Simulation summary

Ru (P63/mmc), Al-N pair (Al on Ru's site and interstitial N), 96-site supercell, 1.99 Å apart, sharing 2 host neighbours, N beside 5 Ru | RPBE on rescaled r²SCAN geometries (remark: not checked against measurements; the interaction reaches far, so further shells and periodic images may matter) | binding energy E_b (positive values indicate an attractive interaction): 0.350 eV